Simulation summary

compound, theory, remark, single-path rate of place exchange between adatom and surface atom at 25 °C [s⁻¹], single-path rate of place exchange between adatom and surface atom at 100 °C [s⁻¹], single-path rate of place exchange between adatom and surface atom at 250 °C [s⁻¹], single-path rate of place exchange between adatom and surface atom at 400 °C [s⁻¹]
single Ru adatom on Mg-substituted Mo(110) (Mg in 1/4 of the top layer), transition-state theory on RPBE with r2SCAN+rVV10's prefactor, "not checked against measurements; the added element's arrangement is assumed; the prefactor is assumed, and may be tenfold off", 8.7e-16, 2.9e-10, 0.00055, 1.7
a single Mo adatom on Cu(111) with Bi in a quarter of its top layer, transition-state theory on RPBE with r2SCAN+rVV10's prefactor, "not checked against measurements; the adatom is metastable, as it's lower once it enters or rearranges the surface; functionals disagree on its spin; the added element's arrangement is assumed; the prefactor is assumed, and may be tenfold off", 4.9, 1100, 500000, 1.5e+07
Ru adatom on W(100), transition-state theory on PBEsol with r2SCAN+rVV10's prefactor, "the same calculation in r2SCAN+rVV10 missed its lab check on barriers; the prefactor is assumed, and may be tenfold off", 1.5e-16, 7.2e-11, 0.00021, 0.79
a single Ru adatom on Ru(10-10), transition-state theory on r2SCAN+rVV10 with PBEsol's prefactor, "this method missed its lab check on barriers; functionals disagree on its spin; the slab's magnetism may be an artefact; the prefactor is assumed, and may be tenfold off", 1.3e-18, 2e-12, 2.3e-05, 0.18
single Cu adatom on Ni-substituted Ta(110) (Ni in 1/4 of the top layer), transition-state theory on r2SCAN+rVV10 with PBEsol's prefactor, "not checked against measurements; the program warned about an electronic state; the slab's magnetism may be an artefact; the added element's arrangement is assumed; the prefactor is assumed, and may be tenfold off", 3.9, 930, 480000, 1.5e+07
a single Rh adatom on Rh(111) with Pb in a quarter of its top layer, transition-state theory on PBEsol, "not checked against measurements; the added element's arrangement is assumed; the prefactor is assumed, and may be tenfold off", 1.1e-07, 0.00069, 15, 3700
Ru adatom on Pd(100), transition-state theory on RPBE with PBEsol's prefactor, "the same calculation in r2SCAN+rVV10 missed its lab check on barriers; the slab's magnetism may be an artefact; the prefactor is assumed, and may be tenfold off", 16000, 760000, 6.1e+07, 6.9e+08
a single Mo adatom on Co(0001) with Zn in a quarter of its top layer, transition-state theory on r2SCAN+rVV10 with RPBE's prefactor, "not checked against measurements; the added element's arrangement is assumed; the prefactor is assumed, and may be tenfold off", 3.7e-08, 0.00049, 25, 9900